DFT results

At the r2SCAN level, Au$_{5}$In [P6$_{3}$22, hexagonal] shows a magnetization M of 0.00 μB per atom.